bare Ru(0001), Ru atom (in C8H10ORu; bonded to 7 C, and to 3 Ru of the surface) of reacted RuCpEt(CO)2 (split into C8H10ORu (on Ru) and CO (on Ru)), coverage 0.99 per nm²
functional: r2SCAN ΔSCF on r2SCAN+rVV10 geometries
remark: its lab check passed, but had no case like this; other products may be lower; less sure for a transition metal in a compound
Ru 3d5/2 core-level binding energy (CLBE, Fermi-level reference, aligned to one measured peak): 280.34 eV
XPS chemical shift of Ru 3d5/2 from the substrate component: 0.35 eV
initial-state part of BE(Ru 3d5/2) − BE(substrate Ru 3d5/2): 0.07 eV
Ru 3d5/2 XPS shift due to final-state effects, measured from the substrate's own peak: 0.28 eV